## Mo (molybdenum) [Im-3m], suspended (110)-oriented film, 1.12 nm in thickness,, 5 atomic planes, ordered array of 7.1 H adatoms per nm² on the upper surface
RPBE on rescaled r²SCAN geometries results
remark: this method missed its lab check on elements' work functions
mean work function φ (upper and lower surfaces): 4.39 eV

## Ag (silver) [Fm-3m], freestanding [110]-oriented nanowire, 1.03 nm in diameter,, periodic cell containing 14 atoms
PBEsol on rescaled r²SCAN geometries results
remark: this method missed its lab check on elements' work functions
work function: 4.34 eV

## an adlayer of N(CH3)2 on Si-terminated HfSi(210) (axes b < c < a), 1.07 nm² cell
rev-vdW-DF2 results
Φ at 0.9 adsorbates per nm²: 4.19 eV
mean atoms-in-molecules (Bader) net charge per adsorbate at 0.9 per square nanometre: -0.49 e
Φ at 1.9 adsorbates per nm²: 4.05 eV
mean atoms-in-molecules (Bader) net charge per adsorbate at 1.9 per square nanometre: -0.50 e
Φ at 2.8 adsorbates per nm²: 3.98 eV
mean atoms-in-molecules (Bader) net charge per adsorbate at 2.8 per square nanometre: -0.51 e

## adsorbed CH₃CH(CH₂)CH₃ on the Al/Ir-terminated (110) surface of IrAl, lateral cell area: 1.02 nm²
rev-vdW-DF2 results
Φ at 1.0 adsorbates per nm²: 4.78 eV
mean atoms-in-molecules (Bader) net charge per adsorbate at 1.0 per square nanometre: -0.17 e
Φ at 2.0 adsorbates per nm²: 4.46 eV
mean atoms-in-molecules (Bader) net charge per adsorbate at 2.0 per square nanometre: -0.19 e
Φ at 2.9 adsorbates per nm²: 4.36 eV
mean atoms-in-molecules (Bader) net charge per adsorbate at 2.9 per square nanometre: -0.19 e